Simulation summary

crystal & case & functional & remark & binding energy to the surface (negative if bound) [eV] \\
\hline
HfCp(NMe2)3 adsorbed on amorphous SiO2 with 4.1 Si-CH3 per nm² & undissociated, 0.69 molecules/nm² & r2SCAN+rVV10 & not checked against measurements; one small patch, and a learned potential made the glass & -0.76 \\